Relaxed structures from a DFT study of C on Se's site beside C on Se's site across the layer in free-standing monolayer 2H-WSe2

They can include metastable forms and reference structures, such as a clean host or a free molecule. Learned potentials proposed many of the starting structures, and made any amorphous part.

A slab (C2Se70W36, charge +2), relaxed in r2SCAN+rVV10:
108
Lattice="19.7951 0 0 -9.8975 17.143 0 0 0 19" pbc="T T F"
Se 3.279 1.886 7.833
Se 6.595 1.903 7.835
Se 9.899 1.905 7.83
Se 13.193 1.897 7.837
Se 16.502 1.889 7.815
Se -1.617 4.722 7.845
Se 1.624 4.753 7.832
Se 4.942 4.757 7.838
Se 8.248 4.758 7.834
Se 11.546 4.763 7.833
Se 14.858 4.754 7.842
Se -3.297 7.613 7.837
Se 0.002 7.635 7.824
Se 3.296 7.616 7.835
Se 6.596 7.619 7.834
Se 9.902 7.621 7.83
Se 13.201 7.616 7.835
Se -4.945 10.477 7.827
Se -1.651 10.475 7.834
Se 1.647 10.48 7.834
Se 4.95 10.476 7.83
Se 8.249 10.473 7.833
Se 11.547 10.48 7.835
Se -6.602 13.337 7.837
Se -3.301 13.332 7.834
Se 0.002 13.334 7.829
Se 3.293 13.328 7.829
Se 6.591 13.333 7.837
Se 9.897 13.346 7.841
Se -8.266 16.237 7.845
Se -4.934 16.183 7.823
Se -1.647 16.186 7.834
Se 1.642 16.187 7.829
Se 4.948 16.189 7.84
Se 8.238 16.202 7.815
C 0.016 1.913 8.637
W 9.896 0.003 9.5
W 16.514 0.009 9.5
W 19.737 0.053 9.5
W 1.612 2.835 9.5
W 4.932 2.846 9.5
W 14.855 2.845 9.5
W 18.164 2.78 9.5
W 8.249 2.85 9.5
W 11.546 2.858 9.5
W -3.264 5.7 9.5
W 0.001 5.741 9.5
W 3.282 5.704 9.5
W 6.596 5.712 9.5
W 9.896 5.719 9.5
W 13.199 5.707 9.5
W -4.948 8.579 9.5
W -1.648 8.566 9.5
W 1.649 8.573 9.5
W 4.944 8.574 9.5
W 8.252 8.566 9.5
W 11.549 8.572 9.5
W -6.591 11.424 9.5
W -3.3 11.427 9.5
W -0.004 11.434 9.5
W 3.302 11.425 9.5
W 6.599 11.426 9.5
W 9.893 11.433 9.5
W -8.242 14.321 9.5
W -4.952 14.289 9.5
W -1.646 14.279 9.5
W 1.65 14.285 9.5
W 4.936 14.278 9.5
W 8.243 14.298 9.5
W -6.574 17.129 9.5
W -3.298 17.141 9.5
W 3.287 17.134 9.5
C 0.016 1.913 10.363
Se 3.278 1.886 11.167
Se 6.595 1.903 11.165
Se 9.898 1.905 11.17
Se 13.193 1.897 11.163
Se 16.502 1.889 11.185
Se -1.617 4.723 11.155
Se 1.624 4.753 11.167
Se 4.942 4.757 11.162
Se 8.248 4.758 11.166
Se 11.546 4.763 11.168
Se 14.858 4.754 11.158
Se -3.297 7.613 11.163
Se 0.002 7.635 11.176
Se 3.296 7.616 11.165
Se 6.596 7.619 11.166
Se 9.902 7.621 11.17
Se 13.201 7.616 11.165
Se -4.945 10.478 11.173
Se -1.651 10.475 11.166
Se 1.647 10.48 11.166
Se 4.95 10.476 11.17
Se 8.249 10.473 11.167
Se 11.547 10.48 11.165
Se -6.602 13.337 11.162
Se -3.301 13.332 11.166
Se 0.002 13.334 11.171
Se 3.293 13.328 11.171
Se 6.591 13.333 11.163
Se 9.897 13.346 11.158
Se -8.266 16.237 11.154
Se -4.934 16.183 11.177
Se -1.647 16.186 11.166
Se 1.642 16.187 11.171
Se 4.948 16.189 11.16
Se 8.238 16.202 11.185

A slab (C2Se70W36, charge +2, net moment 2 μB), relaxed in r2SCAN+rVV10:
108
Lattice="19.7951 0 0 -9.8975 17.143 0 0 0 19" pbc="T T F"
Se 3.271 1.891 7.836
Se 6.596 1.902 7.835
Se 9.898 1.905 7.829
Se 13.201 1.902 7.835
Se 16.525 1.89 7.836
Se -1.624 4.75 7.828
Se 1.627 4.751 7.827
Se 4.937 4.756 7.841
Se 8.248 4.76 7.834
Se 11.55 4.759 7.834
Se 14.86 4.755 7.843
Se -3.295 7.619 7.835
Se 0.001 7.629 7.832
Se 3.297 7.62 7.835
Se 6.597 7.618 7.833
Se 9.899 7.619 7.831
Se 13.201 7.618 7.834
Se -4.948 10.477 7.83
Se -1.648 10.48 7.832
Se 1.65 10.48 7.832
Se 4.949 10.477 7.83
Se 8.249 10.478 7.834
Se 11.548 10.477 7.834
Se -6.596 13.337 7.836
Se -3.296 13.331 7.833
Se 0.001 13.334 7.829
Se 3.298 13.331 7.832
Se 6.598 13.336 7.836
Se 9.898 13.347 7.84
Se -8.248 16.219 7.833
Se -4.937 16.185 7.826
Se -1.646 16.189 7.833
Se 1.647 16.189 7.833
Se 4.939 16.185 7.827
Se 8.248 16.218 7.83
C 0.001 1.903 8.636
W 9.899 0.005 9.5
W 13.196 -0.002 9.5
W -0.002 0.053 9.5
W -1.6 2.841 9.5
W 1.6 2.843 9.5
W 4.933 2.839 9.5
W 14.864 2.838 9.5
W 8.25 2.852 9.5
W 11.547 2.851 9.5
W -3.273 5.71 9.501
W 0.002 5.721 9.5
W 3.276 5.709 9.5
W 6.595 5.712 9.5
W 9.899 5.717 9.5
W 13.201 5.712 9.5
W -4.946 8.576 9.5
W -1.65 8.576 9.5
W 1.651 8.577 9.5
W 4.949 8.576 9.5
W 8.25 8.569 9.5
W 11.547 8.569 9.5
W -6.594 11.428 9.5
W -3.3 11.426 9.5
W 0.001 11.434 9.5
W 3.301 11.427 9.5
W 6.596 11.428 9.5
W 9.899 11.435 9.5
W -8.242 14.308 9.5
W -4.945 14.288 9.5
W -1.646 14.283 9.5
W 1.647 14.282 9.5
W 4.946 14.287 9.5
W 8.243 14.308 9.5
W -6.583 17.131 9.5
W -3.298 17.141 9.5
W 6.588 17.131 9.5
C 0.002 1.903 10.365
Se 3.271 1.891 11.164
Se 6.596 1.902 11.165
Se 9.898 1.905 11.171
Se 13.201 1.902 11.166
Se 16.525 1.89 11.165
Se -1.624 4.75 11.173
Se 1.627 4.751 11.174
Se 4.937 4.756 11.158
Se 8.248 4.76 11.165
Se 11.55 4.759 11.166
Se 14.86 4.755 11.158
Se -3.295 7.619 11.165
Se 0.001 7.629 11.169
Se 3.298 7.62 11.165
Se 6.597 7.617 11.166
Se 9.898 7.619 11.169
Se 13.201 7.618 11.167
Se -4.948 10.477 11.171
Se -1.648 10.48 11.168
Se 1.65 10.48 11.169
Se 4.949 10.477 11.17
Se 8.249 10.478 11.166
Se 11.548 10.477 11.166
Se -6.596 13.337 11.164
Se -3.296 13.331 11.167
Se 0.001 13.334 11.171
Se 3.298 13.331 11.168
Se 6.598 13.336 11.164
Se 9.898 13.347 11.16
Se -8.248 16.219 11.167
Se -4.937 16.185 11.174
Se -1.646 16.189 11.167
Se 1.647 16.189 11.167
Se 4.939 16.185 11.173
Se 8.249 16.218 11.17

A slab (C2Se70W36), relaxed in r2SCAN+rVV10:
108
Lattice="19.7951 0 0 -9.8975 17.143 0 0 0 19" pbc="T T F"
Se 3.277 1.891 7.838
Se 6.598 1.898 7.834
Se 9.898 1.904 7.836
Se 13.197 1.898 7.833
Se 16.519 1.891 7.836
Se -1.627 4.748 7.836
Se 1.628 4.748 7.837
Se 4.934 4.752 7.846
Se 8.244 4.76 7.836
Se 11.551 4.76 7.835
Se 14.862 4.752 7.844
Se -3.294 7.621 7.833
Se 0 7.629 7.832
Se 3.295 7.621 7.834
Se 6.596 7.616 7.836
Se 9.898 7.618 7.838
Se 13.2 7.616 7.835
Se -4.948 10.476 7.836
Se -1.649 10.479 7.833
Se 1.65 10.479 7.833
Se 4.949 10.475 7.836
Se 8.249 10.479 7.836
Se 11.547 10.479 7.836
Se -6.593 13.336 7.834
Se -3.296 13.331 7.834
Se 0 13.332 7.834
Se 3.297 13.331 7.833
Se 6.595 13.335 7.833
Se 9.898 13.35 7.845
Se -8.247 16.216 7.837
Se -4.939 16.184 7.834
Se -1.647 16.188 7.834
Se 1.647 16.188 7.833
Se 4.94 16.184 7.832
Se 8.249 16.216 7.837
C 0.001 1.904 8.634
W 0.001 0.058 9.5
W -1.598 2.827 9.5
W 1.599 2.827 9.501
W 4.943 2.835 9.501
W 14.853 2.835 9.499
W 8.245 2.854 9.5
W 11.551 2.854 9.499
W -3.277 5.718 9.499
W 0 5.726 9.5
W 3.278 5.719 9.501
W 6.593 5.71 9.501
W 9.898 5.71 9.5
W 13.203 5.71 9.499
W -4.944 8.569 9.5
W -1.649 8.576 9.5
W 1.65 8.576 9.5
W 4.945 8.569 9.5
W 8.246 8.572 9.5
W 11.55 8.572 9.5
W -6.598 11.432 9.5
W -3.297 11.429 9.5
W 0 11.429 9.5
W 3.298 11.429 9.5
W 6.599 11.432 9.5
W 9.898 11.435 9.5
W -8.232 14.301 9.501
W -4.944 14.282 9.501
W -1.648 14.284 9.5
W 1.649 14.284 9.499
W 4.945 14.282 9.499
W 8.233 14.301 9.5
W -6.588 17.136 9.501
W -3.294 17.14 9.501
W 0 17.141 9.5
W 3.295 17.139 9.499
W 6.588 17.136 9.499
C 0 1.904 10.367
Se 3.277 1.891 11.165
Se 6.599 1.898 11.167
Se 9.898 1.904 11.163
Se 13.198 1.898 11.166
Se 16.518 1.891 11.163
Se -1.627 4.748 11.163
Se 1.627 4.749 11.164
Se 4.934 4.753 11.156
Se 8.245 4.76 11.165
Se 11.552 4.759 11.164
Se 14.862 4.752 11.154
Se -3.294 7.62 11.166
Se 0 7.629 11.167
Se 3.294 7.621 11.167
Se 6.596 7.616 11.165
Se 9.898 7.618 11.162
Se 13.201 7.616 11.164
Se -4.948 10.475 11.164
Se -1.649 10.479 11.166
Se 1.65 10.479 11.166
Se 4.949 10.476 11.163
Se 8.249 10.479 11.164
Se 11.547 10.479 11.164
Se -6.593 13.335 11.167
Se -3.295 13.331 11.167
Se 0.001 13.332 11.165
Se 3.297 13.331 11.166
Se 6.594 13.336 11.166
Se 9.898 13.35 11.155
Se -8.248 16.215 11.164
Se -4.939 16.184 11.168
Se -1.646 16.188 11.166
Se 1.647 16.188 11.166
Se 4.939 16.184 11.167
Se 8.248 16.216 11.163

A slab (C2Se70W36, net moment 2 μB), relaxed in r2SCAN+rVV10:
108
Lattice="19.7951 0 0 -9.8975 17.143 0 0 0 19" pbc="T T F"
Se 3.271 1.901 7.826
Se 6.591 1.904 7.836
Se 9.897 1.904 7.836
Se 13.2 1.901 7.835
Se 16.514 1.892 7.812
Se -1.623 4.722 7.842
Se 1.633 4.74 7.824
Se 4.944 4.758 7.838
Se 8.249 4.76 7.836
Se 11.551 4.76 7.836
Se 14.859 4.752 7.842
Se -3.293 7.609 7.835
Se 0.001 7.619 7.831
Se 3.296 7.611 7.836
Se 6.598 7.619 7.836
Se 9.901 7.619 7.836
Se 13.202 7.616 7.837
Se -4.948 10.476 7.835
Se -1.65 10.473 7.837
Se 1.65 10.474 7.836
Se 4.949 10.475 7.836
Se 8.25 10.478 7.836
Se 11.549 10.48 7.837
Se -6.604 13.342 7.835
Se -3.302 13.333 7.837
Se -0.001 13.332 7.835
Se 3.298 13.332 7.834
Se 6.598 13.336 7.835
Se 9.896 13.346 7.841
Se -8.27 16.232 7.843
Se -4.948 16.19 7.83
Se -1.651 16.19 7.836
Se 1.648 16.188 7.834
Se 4.954 16.192 7.841
Se 8.246 16.209 7.81
C 0.009 1.908 8.652
W 3.311 0.005 9.5
W 6.594 -0.001 9.5
W 9.897 -0.001 9.5
W 13.193 -0.001 9.5
W 16.516 0.008 9.5
W 19.744 0.037 9.5
W 1.61 2.837 9.5
W 14.858 2.842 9.5
W 18.154 2.795 9.5
W 4.936 2.854 9.5
W 8.245 2.854 9.5
W 11.55 2.855 9.5
W -3.278 5.704 9.5
W 0.013 5.719 9.5
W 3.291 5.703 9.5
W 6.597 5.712 9.5
W 9.9 5.714 9.5
W 13.203 5.709 9.5
W -4.942 8.569 9.5
W -1.649 8.564 9.5
W 1.648 8.567 9.5
W 4.946 8.569 9.5
W 8.25 8.571 9.5
W 11.551 8.572 9.5
W -6.596 11.433 9.5
W -3.3 11.427 9.5
W 0 11.428 9.5
W 3.3 11.427 9.5
W 6.599 11.43 9.5
W 9.897 11.434 9.5
W -8.247 14.306 9.5
W -4.954 14.289 9.5
W -1.65 14.285 9.5
W 1.649 14.284 9.5
W 4.947 14.281 9.5
W 8.243 14.3 9.5
C 0.009 1.908 10.348
Se 3.27 1.901 11.174
Se 6.591 1.904 11.164
Se 9.897 1.904 11.165
Se 13.2 1.901 11.165
Se 16.514 1.892 11.189
Se -1.623 4.722 11.158
Se 1.633 4.74 11.176
Se 4.944 4.758 11.162
Se 8.249 4.76 11.164
Se 11.551 4.76 11.165
Se 14.859 4.752 11.159
Se -3.293 7.609 11.166
Se 0.001 7.619 11.17
Se 3.296 7.611 11.164
Se 6.598 7.619 11.164
Se 9.901 7.619 11.165
Se 13.202 7.616 11.164
Se -4.948 10.476 11.165
Se -1.65 10.473 11.164
Se 1.65 10.474 11.165
Se 4.949 10.475 11.165
Se 8.25 10.478 11.165
Se 11.549 10.48 11.164
Se -6.604 13.342 11.166
Se -3.302 13.334 11.164
Se -0.001 13.332 11.166
Se 3.298 13.332 11.166
Se 6.598 13.336 11.165
Se 9.896 13.346 11.159
Se -8.27 16.232 11.157
Se -4.948 16.19 11.17
Se -1.651 16.19 11.165
Se 1.649 16.189 11.166
Se 4.954 16.192 11.159
Se 8.247 16.209 11.19

A slab (C2Se70W36, charge +1, net moment 1 μB), relaxed in r2SCAN+rVV10:
108
Lattice="19.7951 0 0 -9.8975 17.143 0 0 0 19" pbc="T T F"
Se 3.279 1.889 7.835
Se 6.597 1.901 7.835
Se 9.898 1.904 7.832
Se 13.195 1.898 7.834
Se 16.509 1.889 7.825
Se -1.621 4.734 7.842
Se 1.627 4.751 7.834
Se 4.939 4.755 7.84
Se 8.247 4.759 7.834
Se 11.549 4.761 7.833
Se 14.86 4.752 7.842
Se -3.295 7.617 7.834
Se 0.001 7.633 7.826
Se 3.296 7.618 7.834
Se 6.597 7.618 7.834
Se 9.9 7.619 7.833
Se 13.201 7.616 7.834
Se -4.947 10.476 7.831
Se -1.65 10.477 7.832
Se 1.649 10.479 7.832
Se 4.95 10.476 7.832
Se 8.249 10.477 7.833
Se 11.547 10.48 7.834
Se -6.598 13.336 7.834
Se -3.298 13.332 7.833
Se 0.001 13.333 7.83
Se 3.295 13.33 7.83
Se 6.593 13.334 7.834
Se 9.897 13.348 7.843
Se -8.256 16.227 7.843
Se -4.935 16.183 7.827
Se -1.647 16.187 7.832
Se 1.645 16.188 7.83
Se 4.944 16.186 7.835
Se 8.242 16.208 7.825
C 0.009 1.908 8.636
W 9.897 0 9.498
W 16.499 0 9.5
W -0.032 0.055 9.501
W -1.617 2.801 9.5
W 1.606 2.832 9.5
W 4.937 2.843 9.5
W 14.853 2.839 9.499
W 8.248 2.853 9.499
W 11.548 2.855 9.499
W -3.271 5.71 9.499
W 0.003 5.735 9.5
W 3.283 5.71 9.499
W 6.594 5.711 9.499
W 9.898 5.715 9.499
W 13.202 5.709 9.499
W -4.946 8.573 9.499
W -1.649 8.57 9.498
W 1.649 8.574 9.498
W 4.946 8.572 9.499
W 8.25 8.569 9.499
W 11.55 8.572 9.499
W -6.595 11.429 9.499
W -3.3 11.427 9.498
W -0.001 11.431 9.498
W 3.3 11.426 9.498
W 6.599 11.429 9.499
W 9.896 11.434 9.499
W -8.237 14.31 9.5
W -4.949 14.286 9.499
W -1.647 14.282 9.498
W 1.649 14.284 9.498
W 4.941 14.28 9.499
W 8.237 14.299 9.5
W -6.577 17.133 9.5
W -3.296 17.139 9.499
W 3.291 17.137 9.499
C 0.009 1.909 10.365
Se 3.279 1.889 11.166
Se 6.598 1.901 11.164
Se 9.899 1.904 11.166
Se 13.195 1.898 11.164
Se 16.509 1.889 11.175
Se -1.622 4.735 11.157
Se 1.626 4.752 11.166
Se 4.939 4.756 11.159
Se 8.247 4.76 11.164
Se 11.549 4.761 11.164
Se 14.86 4.753 11.155
Se -3.295 7.617 11.164
Se 0.001 7.633 11.171
Se 3.296 7.619 11.163
Se 6.597 7.618 11.164
Se 9.9 7.619 11.165
Se 13.201 7.616 11.163
Se -4.947 10.476 11.166
Se -1.65 10.477 11.164
Se 1.649 10.479 11.165
Se 4.95 10.476 11.165
Se 8.249 10.477 11.165
Se 11.547 10.479 11.164
Se -6.597 13.336 11.164
Se -3.298 13.331 11.164
Se 0.001 13.333 11.166
Se 3.295 13.329 11.166
Se 6.592 13.333 11.164
Se 9.897 13.348 11.156
Se -8.256 16.226 11.157
Se -4.935 16.182 11.172
Se -1.646 16.187 11.165
Se 1.645 16.187 11.166
Se 4.943 16.186 11.163
Se 8.241 16.207 11.175

A slab (C2Se70W36, charge +1, net moment 3 μB), relaxed in r2SCAN+rVV10:
108
Lattice="19.7951 0 0 -9.8975 17.143 0 0 0 19" pbc="T T F"
Se 3.263 1.9 7.83
Se 6.589 1.906 7.837
Se 9.897 1.905 7.831
Se 13.206 1.906 7.837
Se 16.53 1.896 7.829
Se -1.625 4.742 7.822
Se 1.628 4.743 7.817
Se 4.941 4.759 7.838
Se 8.249 4.76 7.836
Se 11.549 4.759 7.836
Se 14.857 4.758 7.839
Se -3.296 7.613 7.837
Se 0 7.62 7.833
Se 3.298 7.614 7.837
Se 6.597 7.619 7.835
Se 9.898 7.62 7.831
Se 13.201 7.619 7.836
Se -4.949 10.478 7.831
Se -1.648 10.478 7.835
Se 1.65 10.477 7.834
Se 4.949 10.478 7.831
Se 8.248 10.478 7.836
Se 11.549 10.477 7.836
Se -6.603 13.341 7.837
Se -3.301 13.334 7.835
Se 0 13.335 7.831
Se 3.301 13.334 7.835
Se 6.604 13.339 7.838
Se 9.897 13.342 7.838
Se -8.261 16.223 7.827
Se -4.948 16.191 7.828
Se -1.65 16.192 7.835
Se 1.65 16.191 7.835
Se 4.949 16.191 7.831
Se 8.257 16.22 7.82
C 0.001 1.904 8.655
W -0.01 0.037 9.501
W 6.593 0 9.5
W 9.898 0.005 9.5
W 13.2 0.001 9.5
W 14.868 2.849 9.5
W -1.618 2.85 9.5
W 1.611 2.857 9.5
W 4.928 2.853 9.5
W 8.248 2.853 9.5
W 11.547 2.852 9.5
W -3.279 5.701 9.5
W 0.005 5.711 9.5
W 3.281 5.7 9.5
W 6.596 5.712 9.5
W 9.899 5.718 9.5
W 13.202 5.712 9.5
W -4.945 8.576 9.5
W -1.649 8.571 9.5
W 1.65 8.57 9.5
W 4.948 8.577 9.5
W 8.251 8.57 9.5
W 11.546 8.569 9.5
W -6.595 11.431 9.5
W -3.302 11.427 9.5
W 0.001 11.434 9.5
W 3.302 11.428 9.5
W 6.595 11.429 9.5
W 9.899 11.433 9.5
W -8.254 14.306 9.5
W -4.951 14.292 9.5
W -1.648 14.285 9.5
W 1.648 14.284 9.5
W 4.951 14.29 9.5
W 8.253 14.308 9.5
W -6.596 17.139 9.5
W 6.603 17.136 9.5
C 0.001 1.904 10.345
Se 3.263 1.9 11.17
Se 6.589 1.906 11.163
Se 9.897 1.905 11.17
Se 13.206 1.906 11.164
Se 16.53 1.896 11.172
Se -1.625 4.742 11.178
Se 1.628 4.743 11.183
Se 4.94 4.759 11.162
Se 8.248 4.76 11.165
Se 11.549 4.759 11.165
Se 14.857 4.758 11.162
Se -3.295 7.613 11.163
Se 0.001 7.62 11.167
Se 3.298 7.613 11.163
Se 6.597 7.619 11.165
Se 9.898 7.62 11.169
Se 13.201 7.619 11.165
Se -4.948 10.478 11.17
Se -1.648 10.478 11.165
Se 1.65 10.476 11.166
Se 4.948 10.478 11.17
Se 8.248 10.478 11.165
Se 11.549 10.477 11.165
Se -6.603 13.341 11.163
Se -3.301 13.334 11.165
Se 0 13.335 11.169
Se 3.301 13.334 11.165
Se 6.604 13.339 11.163
Se 9.897 13.342 11.163
Se -8.26 16.223 11.173
Se -4.949 16.191 11.171
Se -1.65 16.192 11.165
Se 1.65 16.191 11.165
Se 4.949 16.191 11.169
Se 8.257 16.22 11.181

A slab (C2Se70W36, charge +1, net moment 1 μB), relaxed in HSE06:
108
Lattice="19.7233 0 0 -9.8616 17.0809 0 0 0 19" pbc="T T F"
Se 3.271 1.882 7.841
Se 6.575 1.896 7.843
Se 9.862 1.898 7.839
Se 13.145 1.892 7.839
Se 16.442 1.879 7.824
Se 1.623 4.743 7.838
Se 4.923 4.741 7.843
Se 8.218 4.744 7.841
Se 11.509 4.745 7.84
Se 14.806 4.734 7.846
Se -3.283 7.59 7.84
Se 0 7.612 7.831
Se 3.286 7.594 7.843
Se 6.575 7.591 7.841
Se 9.864 7.592 7.839
Se 13.153 7.589 7.841
Se -4.93 10.438 7.838
Se -1.644 10.441 7.84
Se 1.644 10.443 7.839
Se 4.932 10.438 7.838
Se 8.22 10.439 7.84
Se 11.506 10.441 7.84
Se -6.575 13.289 7.84
Se -3.285 13.283 7.84
Se 0 13.285 7.838
Se 3.282 13.282 7.837
Se 6.567 13.283 7.839
Se 9.859 13.299 7.844
Se -4.912 16.122 7.829
Se -1.639 16.13 7.839
Se 1.639 16.129 7.837
Se 4.923 16.127 7.841
Se 8.203 16.144 7.821
Se -1.614 4.72 7.854
Se -8.226 16.17 7.855
C 0.014 1.904 8.639
W 9.862 0.001 9.502
W 16.441 0 9.5
W 19.668 0.053 9.5
W 1.597 2.827 9.501
W 4.92 2.838 9.502
W 8.22 2.845 9.502
W 11.506 2.846 9.502
W 14.797 2.83 9.501
W 18.101 2.778 9.5
W -3.262 5.689 9.501
W 0.009 5.724 9.502
W 3.276 5.69 9.502
W 6.57 5.69 9.502
W 9.863 5.695 9.502
W 13.157 5.689 9.502
W -4.927 8.541 9.502
W -1.643 8.541 9.502
W 1.641 8.546 9.502
W 4.931 8.542 9.502
W 8.221 8.54 9.502
W 11.508 8.541 9.502
W -6.572 11.389 9.501
W -3.289 11.386 9.502
W 0 11.39 9.502
W 3.289 11.387 9.502
W 6.575 11.387 9.502
W 9.862 11.395 9.501
W -4.93 14.235 9.501
W -1.641 14.232 9.502
W 1.641 14.233 9.502
W 4.924 14.228 9.501
W 8.208 14.244 9.5
W -8.212 14.257 9.5
W -6.542 17.07 9.501
W -3.285 17.076 9.502
W 3.279 17.078 9.501
C 0.014 1.903 10.362
Se -1.614 4.719 11.148
Se -8.227 16.171 11.146
Se 3.27 1.881 11.162
Se 6.575 1.895 11.162
Se 9.863 1.898 11.166
Se 13.146 1.892 11.163
Se 16.443 1.878 11.177
Se 1.623 4.742 11.166
Se 4.923 4.74 11.161
Se 8.219 4.744 11.164
Se 11.509 4.745 11.164
Se 14.806 4.734 11.157
Se -3.283 7.589 11.163
Se 0 7.611 11.173
Se 3.286 7.594 11.162
Se 6.575 7.591 11.164
Se 9.865 7.592 11.165
Se 13.153 7.589 11.163
Se -4.931 10.438 11.166
Se -1.645 10.441 11.164
Se 1.644 10.443 11.166
Se 4.932 10.438 11.166
Se 8.221 10.44 11.163
Se 11.506 10.442 11.162
Se -6.575 13.289 11.162
Se -3.286 13.283 11.164
Se 0 13.285 11.167
Se 3.283 13.283 11.166
Se 6.568 13.284 11.163
Se 9.859 13.3 11.157
Se -4.913 16.122 11.174
Se -1.639 16.13 11.165
Se 1.64 16.129 11.166
Se 4.924 16.128 11.16
Se 8.203 16.144 11.179

A slab (C2Se70W36, charge +1, net moment 3 μB), relaxed in HSE06:
108
Lattice="19.7233 0 0 -9.8616 17.0809 0 0 0 19" pbc="T T F"
Se 3.26 1.888 7.829
Se 6.568 1.9 7.842
Se 9.861 1.898 7.834
Se 13.155 1.899 7.842
Se 16.462 1.886 7.829
Se -1.621 4.728 7.828
Se 1.621 4.729 7.828
Se 4.924 4.741 7.839
Se 8.217 4.744 7.839
Se 11.506 4.743 7.839
Se 14.8 4.74 7.838
Se -3.286 7.585 7.841
Se 0 7.599 7.832
Se 3.286 7.586 7.842
Se 6.573 7.591 7.839
Se 9.861 7.591 7.834
Se 13.15 7.591 7.838
Se -4.931 10.438 7.832
Se -1.644 10.439 7.838
Se 1.644 10.439 7.839
Se 4.931 10.438 7.834
Se 8.217 10.439 7.838
Se 11.505 10.439 7.837
Se -6.579 13.29 7.84
Se -3.287 13.285 7.838
Se 0 13.285 7.834
Se 3.287 13.284 7.839
Se 6.579 13.29 7.841
Se 9.861 13.293 7.837
Se -4.925 16.129 7.831
Se -1.643 16.133 7.839
Se 1.643 16.132 7.839
Se 4.925 16.128 7.832
Se -8.222 16.161 7.828
Se 8.221 16.16 7.827
C 0 1.898 8.668
W -0.002 0.025 9.499
W 6.571 -0.001 9.5
W 9.862 0.005 9.5
W 13.152 -0.001 9.5
W -1.622 2.836 9.5
W 1.62 2.837 9.5
W 4.912 2.845 9.5
W 8.22 2.844 9.5
W 11.503 2.844 9.5
W 14.811 2.844 9.5
W -3.275 5.679 9.5
W 0 5.705 9.5
W 3.275 5.679 9.501
W 6.569 5.69 9.5
W 9.862 5.697 9.5
W 13.155 5.69 9.499
W -4.93 8.544 9.499
W -1.642 8.538 9.5
W 1.641 8.538 9.5
W 4.93 8.544 9.5
W 8.221 8.539 9.5
W 11.502 8.539 9.499
W -6.571 11.387 9.498
W -3.291 11.385 9.499
W 0 11.391 9.5
W 3.291 11.385 9.5
W 6.571 11.387 9.5
W 9.862 11.394 9.499
W -4.932 14.238 9.499
W -1.641 14.232 9.5
W 1.64 14.232 9.5
W 4.932 14.237 9.5
W -8.225 14.252 9.498
W 8.225 14.252 9.499
W -6.564 17.075 9.499
W 6.565 17.074 9.5
C 0 1.898 10.332
Se 3.26 1.887 11.17
Se 6.568 1.899 11.159
Se 9.861 1.898 11.166
Se 13.155 1.9 11.159
Se 16.462 1.886 11.171
Se -1.621 4.729 11.172
Se 1.62 4.729 11.173
Se 4.924 4.741 11.162
Se 8.218 4.744 11.161
Se 11.506 4.744 11.161
Se 14.799 4.741 11.162
Se -3.286 7.586 11.158
Se -0.001 7.599 11.168
Se 3.286 7.586 11.159
Se 6.574 7.591 11.161
Se 9.862 7.592 11.165
Se 13.15 7.592 11.16
Se -4.931 10.439 11.165
Se -1.645 10.439 11.161
Se 1.644 10.439 11.161
Se 4.931 10.439 11.166
Se 8.218 10.44 11.16
Se 11.506 10.439 11.159
Se -6.579 13.29 11.157
Se -3.288 13.284 11.16
Se -0.001 13.285 11.166
Se 3.287 13.284 11.161
Se 6.58 13.29 11.158
Se 9.862 13.293 11.16
Se -4.925 16.128 11.168
Se -1.643 16.132 11.161
Se 1.643 16.132 11.162
Se 4.925 16.128 11.168
Se -8.222 16.16 11.17
Se 8.222 16.16 11.172
